Calculated properties

Q: What does r2SCAN's harmonic phonons give for calcium-ferrite-type CaGa2O4 (space group Pnma)?
A: The zero-point shift of the gap at a fixed lattice, with r2SCAN's phonons is -507 meV and the shift of the gap at 300 K at a fixed lattice, with r2SCAN's phonons is -590 meV.

Q: What does r2SCAN's harmonic phonons give for Ac1 O4 Ta1 (space group I4_1/a)?
A: The zero-point shift of the gap at a fixed lattice, with r2SCAN's phonons is -636 meV and the shift of the gap at 300 K at a fixed lattice, with r2SCAN's phonons is -903 meV.